Crystal	Space group	Theory	Elastic constant C33 [GPa]	Elastic constant C44 [GPa]	Poisson's ratio (Hill average)	Longitudinal speed of sound in a polycrystal [km/s]	Transverse speed of sound in a polycrystal [km/s]	Elastic Debye temperature [K]
AgTi2ZrN	P4/mmm	HSE06	362.0	81.19	0.263	6.717	3.807	508.7